Computed values

Crystal; Space group; Functional; Remark; Energy of mixing from Ni3Cu and Co3Cu in the R-3m structure [meV/atom]
Co2NiCu; C2/m; DFT-PBE; doubtful: it includes the strain energy of another functional's geometry; 19.94